DFT results

With RPBE//rev-vdW-DF2, we obtain for the dissociation of adsorbed CH3C(O)2CHC(CH3)O into adsorbed acetylacetonate and adsorbed O on Ru(10-15) (acac: acetylacetonate) (remark: not checked against measurements) a reaction energy at infinite separation of the adsorbed species of -1.57 eV. With optB88-vdW//rev-vdW-DF2, we obtain for AlHI2(ads) → AlHI(ads) + I(ads) on the Mo(110) surface (remark: this method puts whole depositions too far uphill; a bond is so stretched that an adsorbate may be little more than its pieces; an adsorbate has partly split) a reaction energy at infinite separation of the adsorbed species of -0.18 eV.